Computed values

Z phase (NbCrN), uniaxial strain ∥ [001]: +2% | MACE-MPA-0 (machine-learned potential) | strain energy per atom: 3.015 meV/atom | uniaxial stress σ (positive in tension): 4.871 GPa
InAlPAs (#160), +3% equibiaxial strain in (0001) | GFN1-xTB (tight binding) | strain energy per atom: 14.83 meV/atom | average in-plane stress (σxx + σyy)/2 (tensile > 0): 3.216 GPa
copper aluminum diselenide (#84), +2.25% (001) biaxial strain, out-of-plane dimension fixed | DFT-PBEsol | strain energy per atom: 2.117 meV/atom | average in-plane stress (σxx + σyy)/2 (tensile > 0): 0.547 GPa
2H-silicon carbide, -4.5% strain along the [0001] axis, no transverse cell relaxation | AM05 | strain energy per atom: 37.77 meV/atom | uniaxial stress σ (positive in tension): -26.37 GPa
NaIn2GaI4 (#10), uniaxial strain ∥ [001]: -1.5% | DFT-r2SCAN | strain energy per atom: 0.375 meV/atom | uniaxial stress σ (positive in tension): -0.204 GPa
BaSrCa2O2Te2 (#156), +3.6% (0001) biaxial strain, out-of-plane dimension fixed | DFT-r2SCAN | strain energy per atom: 18.99 meV/atom | average in-plane stress (σxx + σyy)/2 (tensile > 0): 2.630 GPa
ScAuGe (F-43m), +1.6% uniaxial strain along [111], other dimensions held | DFT (LDA) | strain energy per atom: 3.010 meV/atom | uniaxial stress σ (positive in tension): 3.142 GPa
Cs2HfBr5I (#107), uniaxial strain ∥ [110]: +1% | PET-OMat-S (machine-learned potential) | strain energy per atom: 0.105 meV/atom | uniaxial stress σ (positive in tension): 0.080 GPa
Y3Co2Ga (#123), -0.75% equibiaxial strain in (001) | SevenNet-l3i5 (machine-learned potential) | strain energy per atom: 0.757 meV/atom | average in-plane stress (σxx + σyy)/2 (tensile > 0): -0.786 GPa
MgMoN2 (P63/mmc), +1.5% biaxial strain in the (10-10) plane | PET-OMAD-S (machine-learned potential) | strain energy per atom: 7.412 meV/atom | average in-plane stress (σxx + σyy)/2 (tensile > 0): 7.951 GPa
SrMg2Ti2O7 (#44), uniaxial strain ∥ [100]: -3% | MACE-MPA-0 (machine-learned potential) | strain energy per atom: 5.550 meV/atom | uniaxial stress σ (positive in tension): -4.708 GPa
Cd2Be2S3Se (#160), uniaxial strain ∥ [1-100]: -1.5% | r2SCAN+rVV10 | strain energy per atom: 1.024 meV/atom | uniaxial stress σ (positive in tension): -1.086 GPa
tin monoxide (#31), sheared by +3.6% between the [100] and [001] axes | rev-vdW-DF2 (remark: doubtful: it relaxed to a cell whose proportions differ from the given one's by over 8%) | strain energy per atom: 1.483 meV/atom | shearing stress: 0.679 GPa
SnGe7C2 (#119), +1% equibiaxial strain in (100) | DFT-r2SCAN | strain energy per atom: 1.920 meV/atom | average in-plane stress (σxx + σyy)/2 (tensile > 0): 1.648 GPa
HfTi2SiC4 (#156), -0.8% equibiaxial strain in (0001) | DFT-r2SCAN | strain energy per atom: 1.435 meV/atom | average in-plane stress (σxx + σyy)/2 (tensile > 0): -2.238 GPa
orthorhombic antimony sulfide, +2% strain along the [001] axis, no transverse cell relaxation | r2SCAN+D3(BJ) | strain energy per atom: 1.273 meV/atom | uniaxial stress σ (positive in tension): 0.781 GPa
carbon (#227), -2.4% equibiaxial strain in (110) | DFT (LDA) | strain energy per atom: 27.55 meV/atom | average in-plane stress (σxx + σyy)/2 (tensile > 0): -34.28 GPa
CaCuTeF (#129), +1.5% (001) biaxial strain, out-of-plane dimension fixed | SevenNet-0 (machine-learned potential) | strain energy per atom: 3.219 meV/atom | average in-plane stress (σxx + σyy)/2 (tensile > 0): 1.703 GPa
ZnPt2In (#25), -0.5% equibiaxial strain in (010) | MACE-MPA-0 (machine-learned potential) | strain energy per atom: 0.510 meV/atom | average in-plane stress (σxx + σyy)/2 (tensile > 0): -1.009 GPa
MgHg5Se4Te2 (P3m1), +1% biaxial strain in the (0001) plane | DFT (LDA) | strain energy per atom: 1.481 meV/atom | average in-plane stress (σxx + σyy)/2 (tensile > 0): 0.828 GPa
BaScSiF (#129), +0.75% equibiaxial strain in (100) | DFT-PBEsol | strain energy per atom: 0.715 meV/atom | average in-plane stress (σxx + σyy)/2 (tensile > 0): 0.625 GPa
wurtzite gallium arsenide, -0.5% equibiaxial strain in (11-20) | DFT-r2SCAN | strain energy per atom: 0.647 meV/atom | average in-plane stress (σxx + σyy)/2 (tensile > 0): -0.816 GPa
CsPbTlCl6 (#149), -1% equibiaxial strain in (11-20) | DFT-PBEsol | strain energy per atom: 0.219 meV/atom | average in-plane stress (σxx + σyy)/2 (tensile > 0): -0.092 GPa
β-lead dioxide (#136), +2.4% equibiaxial strain in (100) | DFT (LDA) | strain energy per atom: 7.031 meV/atom | average in-plane stress (σxx + σyy)/2 (tensile > 0): 3.471 GPa
CuAgB2S4 (#82), +2.4% equibiaxial strain in (100) | DFT (LDA) | strain energy per atom: 7.833 meV/atom | average in-plane stress (σxx + σyy)/2 (tensile > 0): 3.584 GPa
LaCoP (#109), +1.6% (001) biaxial strain, out-of-plane dimension fixed | PET-OMat-S (machine-learned potential) | strain energy per atom: 6.711 meV/atom | average in-plane stress (σxx + σyy)/2 (tensile > 0): 3.465 GPa
Si4C3Ge (#25), +2% (001) biaxial strain, out-of-plane dimension fixed | rev-vdW-DF2 (remark: doubtful) | strain energy per atom: 11.10 meV/atom
rhombohedral aluminum carbide (#166), sheared by +3.6% between the [0001] and [11-20] axes | MACE-MPA-0+D3(BJ) (machine-learned potential) | strain energy per atom: 4.264 meV/atom | shearing stress: 3.328 GPa
B3N2P (#44), -1% equibiaxial strain in (100) | PET-MAD-S 1.6 (machine-learned potential) | strain energy per atom: 3.240 meV/atom | average in-plane stress (σxx + σyy)/2 (tensile > 0): -6.970 GPa
indium nitride (#216), +1.2% equibiaxial strain in (001) | DFT (LDA) | strain energy per atom: 1.734 meV/atom | average in-plane stress (σxx + σyy)/2 (tensile > 0): 1.594 GPa
SnGe (#156), +0.75% equibiaxial strain in (11-20) | MACE-MPA-0+D3(BJ) (machine-learned potential) | strain energy per atom: 0.985 meV/atom | average in-plane stress (σxx + σyy)/2 (tensile > 0): 0.744 GPa
beta-tellurium trioxide, +2.4% equibiaxial strain in (0001) | DFT (LDA) | strain energy per atom: 5.314 meV/atom | average in-plane stress (σxx + σyy)/2 (tensile > 0): 3.177 GPa